Formula  Symmetry  Case  Method  Volume [Å³/atom]
ordered HgS0.5Se0.5  P-4m2  (001) biaxial strain, ε = +1%  PBEsol+D3  25.9
GST225  Cm  -  PET-OMat-S (machine-learned potential)  32.3